| formula | space group | functional | average volume per atom [Å3/atom] |
|---|---|---|---|
| Ga2In3YN6 | P3m1 | PBEsol | 11.8 |